DFT results

rVV10 run on OsHCl6 (No. 12), under an applied pressure of 2 GPa (remark: doubtful: differences from other cells or methods may come from unequal k-meshes, smearings or other settings) finished: maximum atom-resolved spin moment = 1.454 μ_B
rev-vdW-DF2+U run on M'-type gadolinium orthotantalate, +2% biaxial (001) strain at constant perpendicular cell length finished: maximum atom-resolved spin moment = 6.844 μ_B
PBEsol+SOC run on CeAu2Al (Fm-3m) finished: maximum atom-resolved spin moment = 0.322 μ_B, largest magnitude of the atomic orbital moment μL = 0.250 μ_B
HSE06 run on Sr2CrNbO6 (No. 12) (remark: not the ground state) finished: maximum atom-resolved spin moment = 2.555 μ_B